Computed values

Al(CH₃)Cl₂ + HCl → AlCl₃ + CH₄ (gas-phase protonolysis)
functional: ωB97X-D3(BJ)
reacting Al-C bond length in reactant 1: 1.93 Å
Al–C Mayer bond order in the first reactant (reacting bond): 1.13
atomic charge of Al in the first reactant from Hirshfeld population analysis: 0.56 e
length of the reacting H–Cl bond in the second reactant: 1.28 Å
Mayer bond order in reactant 2 of the H–Cl bond involved in the reaction: 0.99

reactant complex of the gas-phase ligand exchange Mo(CH2CHCH2)Cp(CO)2 + Al(CH3)3 → Mo(CH3)Cp(CO)2 + Al(CH2CHCH2)(CH3)2, singlet state
functional: ωB97X-D3(BJ)
separation of the aluminum and carbon atoms between which the reaction forms a bond: 2.62 Å
MBO of the Al–C bond that forms in the reaction: 0.27

transition state of the gas-phase ligand exchange Rh(EtCp)(CO)2 + AlCl3 → RhCl(CO)2 + Al(EtCp)Cl2, reaction step 2 of 2 on the singlet potential energy surface
functional: ωB97X-D3(BJ)
separation of the aluminum and carbon atoms between which the reaction forms a bond: 1.99 Å
MBO of the Al–C bond that forms in the reaction: 1.07

Al(CH₃)₂I + HI → Al(CH₃)I₂ + CH₄ (gas-phase protonolysis)
functional: ωB97X-D3(BJ)
reacting Al-C bond length in reactant 1: 1.94 Å
Al–C Mayer bond order in the first reactant (reacting bond): 1.11
atomic charge of Al in the first reactant from Hirshfeld population analysis: 0.53 e
length of the reacting H–I bond in the second reactant: 1.61 Å
Mayer bond order in reactant 2 of the H–I bond involved in the reaction: 0.99

an intermediate of the gas-phase ligand exchange AlH(C2H5)2 + AlH3 → AlH2(C2H5) + AlH2(C2H5), singlet, with both the old and the new bonds
functional: ωB97X-D3(BJ)
separation of the aluminum and carbon atoms between which the reaction forms a bond: 2.13 Å
MBO of the Al–C bond that forms in the reaction: 0.58

the reactant complex of the gas-phase ligand exchange Pt(MeCp)(CH3)3 + Al(C2H5)3 → Pt(C2H5)(MeCp)(CH3)2 + Al(C2H5)2(CH3), singlet
functional: ωB97X-D3(BJ)
separation of the aluminum and carbon atoms between which the reaction forms a bond: 3.20 Å
MBO of the Al–C bond that forms in the reaction: 0.04

the gas-phase ligand exchange MnCp2 + Al(CH3)3 → Mn(CH3)Cp + Al(CH3)2Cp
functional: ωB97X-D3(BJ)
length of the reacting Al–C bond in the second reactant: 1.96 Å
Mayer bond order in reactant 2 of the Al–C bond involved in the reaction: 1.05
Hirshfeld (stockholder) charge of aluminum in the second reactant: 0.59 e

reactant complex of the gas-phase ligand exchange NbH3Cp2 + AlH3 → NbH4Cp + AlH2Cp, singlet state
functional: ωB97X-D3(BJ)
separation of the aluminum and carbon atoms between which the reaction forms a bond: 3.17 Å
MBO of the Al–C bond that forms in the reaction: 0.03